DFT results

CoPdSi(100) (P4/nmm), 7.0 Å thick layer by r²SCAN+rVV10 -> electronic DOS in a window of about ±0.2 eV centered on the Fermi energy 0.754 states/eV per atom
TiNb7(100) (I4/mmm), 9.2 Å thick layer by PBEsol -> electronic DOS in a window of about ±0.2 eV centered on the Fermi energy 1.428 states/eV per atom